First-principles data

## bare Si(001)-2×1, band of the Si-P stretch of PH2 bonded to Si (mixed with the motion of the slab's own bonds; one mode per cell) at the reacting site after the step PH3(g) → PH2* + H* (at the two atoms of one dimer (bare Si and bare Si)), slab model with a cell area of 2.4 nm²
PBEsol results
remark: the product may have lower forms
mean bond distance of the stretching bonds: 2.273 angstrom

## SiO2(101) (α-cristobalite, 4.9 single silanols/nm²), band of the O-H stretch of weakly hydrogen-bonded OH bonded to Si (the higher in wavenumber of 2 such; one mode per cell) at the reacting site before the step Hf-O-H* + ZrCl4 → Hf-O-ZrCl3* + HCl (earlier: HfCl4 binds at O-H and loses Cl as HCl, then H2O replaces the grafted group's Cl with OH, releasing HCl (three times)), slab model with a cell area of 1.6 nm²
PBEsol results
mean bond distance of the stretching bonds: 0.979 angstrom

## β-phase Si3N4 (0001) surface with areal densities of 6.0 NH2/nm² and 6.0 NH/nm², band of the C-H stretch of CH3 bonded to N (the higher in wavenumber of 2 such; 2 modes per cell) at the reacting site after the step N-H* + SiMe3(NMe2) → N-SiMe2(NMe2)* + CH4, slab model with a cell area of 1.5 nm²
PBEsol results
remark: the product may have lower forms
mean bond distance of the stretching bonds: 1.110 angstrom